Simulation summary

monolayer MoSi2N4 on Ta(100) | r2SCAN+rVV10 with HSE06 band edges (remark: the sheet didn't stay whole; this method failed a lab check: a barrier's change between two contacts, against spectra) | electron Schottky barrier -0.0242 eV | hole Schottky barrier 2.40 eV
TiRu(100)/iron(II) fluoride (110) interface | r2SCAN+rVV10 with HSE06 band edges (remark: this method failed a lab check: a barrier's change between two metals on one substrate) | electron Schottky barrier 2.06 eV | hole Schottky barrier 1.65 eV
tantalum dioxide (110)/lithium phosphide (0001) interface | r2SCAN+rVV10 with HSE06 band edges (remark: this method failed a lab check: a barrier's change between two metals on one substrate) | electron Schottky barrier -0.299 eV | hole Schottky barrier 1.58 eV
silver(110)/silver hexafluoroantimonate (110) interface | r2SCAN+rVV10 with HSE06 band edges (remark: this method failed a lab check: a barrier's change between two metals on one substrate) | electron Schottky barrier 1.42 eV | hole Schottky barrier 1.92 eV
copper(110)/NdCuS2(001) interface | r2SCAN+rVV10 with HSE06 band edges (remark: this method failed a lab check: a barrier's change between two metals on one substrate; 4f levels left out) | electron Schottky barrier 0.576 eV | hole Schottky barrier 1.49 eV
silver(111)/silver aluminum telluride (110) interface, coincidence cell 2 | r2SCAN+rVV10 with HSE06 band edges (remark: this method failed a lab check: a barrier's change between two metals on one substrate) | electron Schottky barrier 1.02 eV | hole Schottky barrier 0.943 eV
1L-SnSe2 supported on ruthenium(0001) | r2SCAN+rVV10 with HSE06 band edges (remark: the sheet didn't stay whole; this method failed a lab check: a barrier's change between two contacts, against spectra) | electron Schottky barrier 0.300 eV | hole Schottky barrier 1.14 eV
ZrMo2(110)/cubic germanium telluride (110) interface | r2SCAN+rVV10 with HSE06 band edges (remark: this method failed a lab check: a barrier's change between two metals on one substrate) | electron Schottky barrier 0.245 eV | hole Schottky barrier 0.0362 eV
titanium aluminide (110)/tetragonal zirconia(001) interface | r2SCAN+rVV10 with HSE06 band edges (remark: this method failed a lab check: a barrier's change between two metals on one substrate) | electron Schottky barrier 0.952 eV | hole Schottky barrier 4.74 eV
titanium disilicide (111) (Fddd)/CdZnTe2(100) [zincblende (110)] interface | r2SCAN+rVV10 with HSE06 band edges (remark: this method failed a lab check: a barrier's change between two metals on one substrate) | electron Schottky barrier 0.838 eV | hole Schottky barrier 0.692 eV
copper(100)/yttrium oxyorthogermanate (110) interface | r2SCAN+rVV10 with HSE06 band edges (remark: this method failed a lab check: a barrier's change between two metals on one substrate) | electron Schottky barrier 2.38 eV | hole Schottky barrier 3.48 eV
iron(110)/AlInP2(100) [zincblende (110)] interface | r2SCAN+rVV10 with HSE06 band edges (remark: this method failed a lab check: a barrier's change between two metals on one substrate) | electron Schottky barrier 0.810 eV | hole Schottky barrier 1.38 eV
BaPd(010)/monoclinic zirconia(110) interface | r2SCAN+rVV10 with HSE06 band edges (remark: this method failed a lab check: a barrier's change between two metals on one substrate) | electron Schottky barrier 0.807 eV | hole Schottky barrier 4.39 eV
LiPb(10-11)/Cu2CdSiTe4(103) interface, coincidence cell 3 | r2SCAN+rVV10 with HSE06 band edges (remark: this method failed a lab check: a barrier's change between two metals on one substrate) | electron Schottky barrier 0.238 eV | hole Schottky barrier 0.901 eV
film of titanium disilicide on Ga2AsP(110) | r2SCAN with HSE06 band edges (remark: this method failed a lab check: a barrier's change between two contacts on one III–V crystal; this method failed a lab check: a barrier's change between two nitrides or other such compounds on Si or Ge) | electron Schottky barrier 1.01 eV | hole Schottky barrier 0.800 eV
BaNbO3(111)/Al5C3N(0001) interface | r2SCAN+rVV10 with HSE06 band edges (remark: this method failed a lab check: a barrier's change between two metals on one substrate) | electron Schottky barrier 0.0791 eV | hole Schottky barrier 2.22 eV
nickel monosilicide (111)/SnSb2Te4(0001) interface | r2SCAN+rVV10 with HSE06 band edges (remark: this method failed a lab check: a barrier's change between two metals on one substrate) | electron Schottky barrier -0.0717 eV | hole Schottky barrier 0.290 eV
palladium monotelluride (10-10)/barium peroxide (110) interface | r2SCAN+rVV10 with HSE06 band edges (remark: this method failed a lab check: a barrier's change between two metals on one substrate) | electron Schottky barrier 2.63 eV | hole Schottky barrier 1.23 eV
silicon ditelluride (01-11)/LaCuO2(01-12) interface | r2SCAN+rVV10 with HSE06 band edges (remark: this method failed a lab check: a barrier's change between two metals on one substrate) | electron Schottky barrier 2.63 eV | hole Schottky barrier 1.18 eV
a-BeO on top of gallium nitride | r2SCAN with hybrid band edges (remark: a learned potential made the glass; this method failed a lab check: barrier for electrons) | conduction band offset (CBO, the insulator relative to the semiconductor) 3.13 eV
film of potassium on AlGaAs2(110) | r2SCAN with HSE06 band edges (remark: this method failed a lab check: a barrier's change between two contacts on one III–V crystal; this method failed a lab check: a barrier's change between two nitrides or other such compounds on Si or Ge) | electron Schottky barrier 0.780 eV | hole Schottky barrier 0.959 eV
1L-MoSSe (Se side down) supported on zinc(0001) | r2SCAN+rVV10 with HSE06 band edges (remark: this method failed a lab check: a barrier's change between two contacts, against spectra) | electron Schottky barrier 0.633 eV | hole Schottky barrier 1.31 eV
1L-GeSe supported on indium(101) | r2SCAN+rVV10 with HSE06 band edges (remark: this method failed a lab check: a barrier's change between two contacts, against spectra) | electron Schottky barrier 0.709 eV | hole Schottky barrier 1.16 eV
Ti2AlC(0001)/BaAu2O4(110) interface | r2SCAN+rVV10 with HSE06 band edges (remark: this method failed a lab check: a barrier's change between two metals on one substrate) | electron Schottky barrier 1.28 eV | hole Schottky barrier 1.72 eV